crystal	system	functional	remark	relative reduction in κ_ph (300 K) [%]	excess thermal resistivity at 300 K [m K/kW]
ZnTe	substitutional Ga impurity at the Zn site, charge +1, no free-carrier scattering, 1e20 defects/cm³	PBEsol (partly with r2SCAN force constants) + T-matrix and Boltzmann transport	the same calculation in r2SCAN missed its lab check on dopants that give free carriers; the defect's scattering is probably a little low	5.3	2.6